With r2SCAN, we obtain for MoAs$_{4}$ (C2/c) a heat of formation of -0.10 eV atom⁻¹.

Calculations on Na$_{2}$HgSiTe$_{4}$ (C2) (without spin polarization) with r²SCAN+rVV10 yield a heat of formation of -0.50 eV atom⁻¹.

Calculations on Ti$_{3}$InC (Cmcm) (without spin polarization) with r2SCAN yield a heat of formation of -0.61 eV atom⁻¹.

With PBEsol, we obtain for ScPtSi (Pnma) a heat of formation of -1.25 eV atom⁻¹.